First-principles data

PET-MAD-S 1.6 (machine-learned potential) gives a neutral B interstitial in LaB2C2 [C2/m] (30-atom cell, from the pure elements) a defect formation enthalpy ΔHf of 1.44 eV.
DFT (PBE) gives orthorhombic Ag2Cd(110) surface [Immm] (9.8 Å film) a DOS within ~0.2 eV of EF of 0.346 states/eV per atom.
DFT-LDA gives FeSi-type PtAl(001) surface (7.4 Å film) a work function φ of 4.82 eV.
DFT-LDA predicts that tetragonal In(100) surface [I4/mmm] (15.4 Å film) has a theoretical band gap Eg of 0.00 eV. As measured, bulk In (I4/mmm) has a band gap of 0 eV (a metal, no gap).
PBE+D3(BJ) gives a sheet of monoclinic BiSbSeTe2 [P2/m] (2 layers) an effective mass of electrons of 0.08 m0.
r2SCAN+D3(BJ) predicts that an As-on-S substitution (AsS) (site 2 of 3) in trigonal ordered SnS0.75SeTe0.25 [P3m1] (16.7% As) has a unit cell dimension a of 3.807 Å, a unit cell dimension c of 24.45 Å, a mean distance between the dopant and its 3 nearest neighbours of 2.782 Å and a change in average atomic volume of -0.650 %.
DFT (PBEsol) predicts that orthorhombic EuAg4Au [Cmmm] has an Ag–neighbour distance averaged over the 6 closest atoms of 2.782 Å.
DFT (PBEsol) gives a Ni-on-Co substitution (NiCo) in C1b MnCoSb (1 in 8) (remark: doubtful: it includes the strain energy of another functional's geometry) a substitution energy of -0.26 eV.
DFT (PBEsol) predicts that rhombohedral ordered Mg0.5Cd0.25Zn0.25S [R-3m] has a unit cell dimension a of 3.679 Å, a unit cell dimension c of 36.06 Å, a density of 4.179 g/cm3, a mean NN distance of 2.581 Å and a shortest interatomic distance of 2.544 Å.
WC predicts that zinc-blende GaN(110) surface (4.9 Å film) (remark: doubtful: it includes the strain energy of another functional's geometry) has a surface energy of 2.08 J m-2.
DFT-LDA predicts that rhombohedral InAl2BSb4(11-20) surface [R3m] (10.5 Å film) has a mean NN distance of 2.497 Å, a film thickness measured between the outermost atomic centers of 9.443 Å and a shortest interatomic distance of 2.219 Å.
DFT (PBEsol) predicts that a (001) film of AgCl (about 11 Å thick, with Cu for the outermost Ag) has an electron affinity of 4.82 eV.